We ran DFT-PBEsol on BaCu2Se2 (I4/mmm) (-0.5% biaxial strain in the (001) plane) (remark: without LO-TO splitting) and found that its ω<sub>max</sub>(Γ) is 185 cm^-1.
We ran DFT-PBEsol on 3R-cuprous aluminate and found that its electron effective mass m* is 0.69 m_e.